{"compound": "BaO₄Sn₃", "space_group": "P-62c, no. 190", "system": "gap: G0W0, wavelength: 589, thickness: 500", "method": "r2SCAN+rVV10 with independent particles and G0W0's gap, where absorption reaches 1 per μm", "photon energy at α = 1 × 10⁴ cm⁻¹ [eV]": 3.06}
{"compound": "kanonaite (AlMnO₅Si)", "system": "gap: HSE06, wavelength: 589, thickness: 500", "method": "r2SCAN+U with independent particles and HSE06's gap, where absorption reaches 1 per μm", "remark": "by direct transitions alone, 0.19 eV above the indirect gap", "photon energy at α = 1 × 10⁴ cm⁻¹ [eV]": 4.07}